Calculated properties

| Compound | Symmetry | System | Functional | Remark | Result |
|---|---|---|---|---|---|
| Li₂ZrWO₆ | R3, No. 146 | - | TPSS | doubtful: it includes the strain energy of another functional's geometry | energy of formation -2.57 eV per atom |
| ScZnAlO4 | R3m | -0.75% biaxial strain in the (0001) plane | LDA | - | volume 10.4 Å³ per atom |
| Ru2Cu3Al5 | P4/mmm | - | SevenNet-l3i5 (machine-learned potential) | - | elastic constant C44 48.53 GPa |
| Li₂FeCuO₄ | I4̄m2, No. 119 | uniaxially strained by -1% along [001] | PET-OMat-S (machine-learned potential) | - | energy relative to the unstrained cell 0.412 meV/atom; uniaxial stress, positive in tension -1.485 GPa |
| TaNb3VN5 | Cm | -3.6% biaxial strain in the (001) plane | PBE | - | density of states within about 0.2 eV of the Fermi level 0.140 states/eV per atom |
| Na₂HCl | R3̄m, No. 166 | (101̄0) in-plane biaxial strain of -0.5% | PBE | - | lattice constant a 3.782 Å; lattice constant c 18.41 Å; density 1.809 g/cm³; mean distance to the nearest neighbour 2.610 Å; shortest distance from Na to its first shell of neighbours 2.557 Å; longest distance from Na to its first shell of neighbours 2.772 Å |
| Hg5SeTe4 | I4/mmm | - | r2SCAN | - | density of states within about 0.2 eV of the Fermi level 0.551 states/eV per atom |
| HfGeSi₂O₈ | P3m1, No. 156 | P = 4.5 GPa | PBEsol | - | mean electron mass 0.63 electron masses |
| In₃B₄As₃Sb₄ | R3m, No. 160 | - | PBEsol | doubtful: it includes the strain energy of another functional's geometry | energy of formation 0.32 eV per atom |
| fcc silver | - | uniaxially strained by -2% along [001] | PBE | - | density of states within about 0.2 eV of the Fermi level 0.275 states/eV per atom; mean Fermi velocity 13.94 10⁵ m/s; energy relative to the unstrained cell 0.663 meV/atom; uniaxial stress, positive in tension -0.810 GPa |
| ZrSnS₂Se₂ | P3m1, No. 156 | uniaxially strained by -2% along [11̄00] | PBE+D3(BJ) | doubtful: the gap is so narrow that the bands may be inverted | hole mass (harmonic mean over directions) 0.298 m_e |
| Ba2ZrTiO6 | P4/mmm | +2.25% shear strain between [001] and [100] | PBEsol | - | mean distance to the nearest neighbour 2.175 Å; shortest distance from Ba to its first shell of neighbours 2.865 Å; longest distance from Ba to its first shell of neighbours 2.918 Å |
| V2TaTiC4 | P2/c | -1.5% biaxial strain in the (100) plane | PET-OMAD-S (machine-learned potential) | - | energy relative to the unstrained cell 7.198 meV/atom; mean in-plane stress, positive in tension -8.066 GPa |
| MgHgZnTe₃ | P3m1, No. 156 | (0001) in-plane biaxial strain of -4.5% | PBE0@PBE | - | theoretical smallest direct gap 1.681 eV |
| TaNbS5 | I4mm | - | PBE | - | theoretical band gap 0.00 eV |
| YScLa₂O₆ | P3̄m1, No. 164 | - | SevenNet-0 (machine-learned potential) | - | shear modulus (Hill average) 18.82 GPa; Young's modulus (Hill average) 53.34 GPa; elastic constant C11 156.7 GPa; elastic constant C12 132.0 GPa; elastic constant C13 62.74 GPa; elastic constant C33 149.2 GPa |